Computed values

orthorhombic SrIn4S7 (strontium indium sulfide) (Pmmn, No. 59) by r2SCAN+rVV10 → average QTAIM atomic volume of Sr 22.2 Å^3, average QTAIM atomic volume of In 17.1 Å^3, average QTAIM atomic volume of S 30.4 Å^3
Na2SrBr2Cl2 (C2/m) by r2SCAN+rVV10 → average QTAIM atomic volume of Na 9.6 Å^3, average QTAIM atomic volume of Sr 19.3 Å^3, average QTAIM atomic volume of Br 43.7 Å^3, average QTAIM atomic volume of Cl 36.7 Å^3
tetragonal La2Pd4Au2Ge (lanthanum palladium gold germanide) (I4/mmm, No. 139) by DFT (r2SCAN) → average QTAIM atomic volume of La 20.7 Å^3, average QTAIM atomic volume of Pd 20.2 Å^3, average QTAIM atomic volume of Au 23.1 Å^3, average QTAIM atomic volume of Ge 14.5 Å^3
Mo3Rh3Pt2 (Pmmm) by DFT (r2SCAN) → average QTAIM atomic volume of Mo 13.0 Å^3, average QTAIM atomic volume of Rh 14.6 Å^3, average QTAIM atomic volume of Pt 17.1 Å^3
Sr2IrAuN (P4/mmm) by DFT (r2SCAN) → average QTAIM atomic volume of Sr 18.2 Å^3, average QTAIM atomic volume of Ir 27.1 Å^3, average QTAIM atomic volume of Au 34.4 Å^3, average QTAIM atomic volume of N 12.4 Å^3
Ni2Pt2SnSi (P4mm) by DFT (r2SCAN) → average QTAIM atomic volume of Ni 11.6 Å^3, average QTAIM atomic volume of Pt 19.3 Å^3, average QTAIM atomic volume of Sn 15.3 Å^3, average QTAIM atomic volume of Si 9.2 Å^3
monoclinic Ag2Mn2InS6 (silver manganese indium sulfide) (C2/m, No. 12) by DFT (r2SCAN) → average QTAIM atomic volume of Ag 18.1 Å^3, average QTAIM atomic volume of Mn 9.9 Å^3, average QTAIM atomic volume of In 14.5 Å^3, average QTAIM atomic volume of S 23.6 Å^3
hexagonal W2AlB (tungsten aluminum boride) (P63/mmc, No. 194) by DFT (r2SCAN) → average QTAIM atomic volume of W 17.4 Å^3, average QTAIM atomic volume of Al 10.7 Å^3, average QTAIM atomic volume of B 8.7 Å^3
rhombohedral RbCeIn2Cl6 (rubidium cerium indium chloride) (R3, No. 146) by r2SCAN+U → average QTAIM atomic volume of Rb 28.1 Å^3, average QTAIM atomic volume of Ce 20.6 Å^3, average QTAIM atomic volume of In 34.0 Å^3, average QTAIM atomic volume of Cl 36.6 Å^3
monoclinic Ge2SiTe3Y6 (C2/m, No. 12) by r2SCAN+rVV10 → average QTAIM atomic volume of Y 16.6 Å^3, average QTAIM atomic volume of Ge 35.7 Å^3, average QTAIM atomic volume of Si 35.6 Å^3, average QTAIM atomic volume of Te 40.7 Å^3
orthorhombic intermetallic LaMg4Ni (Pmma, No. 51) by DFT (r2SCAN) → average QTAIM atomic volume of La 29.1 Å^3, average QTAIM atomic volume of Mg 15.1 Å^3, average QTAIM atomic volume of Ni 47.5 Å^3
monoclinic intermetallic Ca2LaCu4Ga2 (C2/m, No. 12) by DFT (r2SCAN) → average QTAIM atomic volume of Ca 14.8 Å^3, average QTAIM atomic volume of La 24.9 Å^3, average QTAIM atomic volume of Cu 19.7 Å^3, average QTAIM atomic volume of Ga 23.7 Å^3
Cs2HgIBr3 (P21/m) by r2SCAN+rVV10 → average QTAIM atomic volume of Cs 39.4 Å^3, average QTAIM atomic volume of Hg 25.9 Å^3, average QTAIM atomic volume of I 53.3 Å^3, average QTAIM atomic volume of Br 41.9 Å^3
hexagonal ordered InSe0.75S0.25 (P63mc, No. 186) by r2SCAN+rVV10 → average QTAIM atomic volume of In 24.1 Å^3, average QTAIM atomic volume of Se 33.9 Å^3, average QTAIM atomic volume of S 31.4 Å^3
VMo4Cr (P4/mmm) by DFT (r2SCAN) → average QTAIM atomic volume of V 10.7 Å^3, average QTAIM atomic volume of Mo 16.2 Å^3, average QTAIM atomic volume of Cr 11.7 Å^3
triclinic Br4I (P1, No. 1) by r2SCAN+rVV10 → average QTAIM atomic volume of I 34.7 Å^3, average QTAIM atomic volume of Br 34.6 Å^3